First-principles data

Crystal, System, Theory, Remark, Thermochemical threshold energy at 0 K [eV]
production of OH⁻ plus GaF by dissociative attachment of a free electron to vapor-phase GaF(OH), -, r²SCAN-D4//ωB97X-D3(BJ), not checked against measurements, 0.42
the gas-phase ion-pair formation e⁻ + SiCl2(SMe2) → SiCl(SMe2)⁺ + Cl⁻ + e⁻, -, CCSD(T)//ωB97X-D3(BJ), not checked against measurements, 6.91
electron-impact ion-pair formation from gas-phase CF3COOH yielding CF3CO⁺ and OH⁻, parent molecule: trifluoroacetic acid, r²SCAN-D4//ωB97X-D3(BJ), not checked against measurements, 11.68
gas-phase ion-pair formation e⁻ + PH2(NHtBu) → PH(NHtBu)⁺ + H⁻ + e⁻, -, B2GP-PLYP-D3(BJ)//ωB97X-D3(BJ), not checked against measurements, 9.16
electron-impact ion-pair formation from gas-phase AlH2(SiH3) yielding AlH2⁺ and SiH3⁻, -, CCSD(T)//ωB97X-D3(BJ), not checked against measurements, 8.70
the gas-phase dissociative electron attachment e⁻ + SbHCl2 → SbHCl⁻ + Cl, -, r²SCAN-D4//ωB97X-D3(BJ), not checked against measurements, 1.76
the gas-phase dissociative ionization e⁻ + ZrO(OH) → Zr(OH) + O⁺ + 2 e⁻, -, r²SCAN-D4//ωB97X-D3(BJ), not checked against measurements, 21.63
appearance of Cl⁺ from gaseous SiCl2Br2 under electron impact (co-products: SiClBr2 + 2 e⁻), -, B2GP-PLYP-D3(BJ)//ωB97X-D3(BJ), not checked against measurements, 17.36
gas-phase ion-pair formation e⁻ + MePO3H2 → CH3P(O)OH⁺ + OH⁻ + e⁻, parent molecule: methylphosphonic acid, B2GP-PLYP-D3(BJ)//ωB97X-D3(BJ), not checked against measurements, 10.81
electron-induced dipolar dissociation of gaseous GeH2I2 into H⁻ and GeHI2⁺, -, ωB97M-V//ωB97X-D3(BJ), not checked against measurements, 10.07
production of PF3⁻ plus RuH2(PF3)3 by dissociative attachment of a free electron to vapor-phase RuH2(PF3)4, -, ωB97M-V//ωB97X-D3(BJ), not checked against measurements, 2.25
gas-phase dissociative electron attachment e⁻ + S(OH)(OEt) → S(OEt) + OH⁻, -, B2GP-PLYP-D3(BJ)//ωB97X-D3(BJ), not checked against measurements, 1.27
gas-phase DI channel e⁻ + TaHF4 → 2e⁻ + TaHF3⁺ + F, -, r²SCAN-D4//ωB97X-D3(BJ), not checked against measurements, 13.77
gas-phase dissociative ionization e⁻ + In(tBu)3 → In(tBu)2 + tBu⁺ + 2 e⁻, -, B2GP-PLYP-D3(BJ)//ωB97X-D3(BJ), not checked against measurements, 8.80
the gas-phase ion-pair formation e⁻ + AlCl(NH3) → AlCl⁻ + NH3⁺ + e⁻, -, r²SCAN-D4//ωB97X-D3(BJ), not checked against measurements, 10.12
gas-phase ion-pair formation e⁻ + GaMe(OH) → GaMe⁺ + OH⁻ + e⁻, -, B2GP-PLYP-D3(BJ)//ωB97X-D3(BJ), not checked against measurements, 8.96
electron-induced dipolar dissociation of gaseous SbOF3 into F⁻ and SbOF2⁺, -, r²SCAN-D4//ωB97X-D3(BJ), not checked against measurements; a ground state's spin is unsure, 11.58
the gas-phase dissociative electron attachment e⁻ + SH → S⁻ + H, -, ωB97M-V//ωB97X-D3(BJ), not checked against measurements, 1.55
gas-phase dissociative ionization e⁻ + furan → C4H3O⁺ (SMILES [c]1ccoc1) + H + 2 e⁻, -, ωB97M-V//ωB97X-D3(BJ), -, 14.03
"ionizing electron–MoCl4(NH2) collision in the gas phase that yields the MoCl4 cation, a neutral NH2 fragment and 2 free electrons", -, B2GP-PLYP-D3(BJ)//ωB97X-D3(BJ), not checked against measurements, 10.90
gas-phase ion-pair formation e⁻ + TaCl2(OEt) → TaCl(OEt)⁺ + Cl⁻ + e⁻, -, ωB97M-V//ωB97X-D3(BJ), not checked against measurements; spin-contaminated; a ground state's spin is unsure, 8.33
gas-phase dissociative ionization e⁻ + TaCl4(OiPr) → TaCl3(OiPr) + Cl⁺ + 2 e⁻, -, ωB97M-V//ωB97X-D3(BJ), not checked against measurements, 16.83
gas-phase dissociative ionization e⁻ + GaCl(OEt) → GaCl⁺ + OEt + 2 e⁻, -, ωB97M-V//ωB97X-D3(BJ), not checked against measurements; a structure keeps a stray imaginary mode, 11.26
production of OH⁻ plus IrF3 by dissociative attachment of a free electron to vapor-phase IrF3(OH), -, PBE0-D3(BJ)//ωB97X-D3(BJ), not checked against measurements, 1.69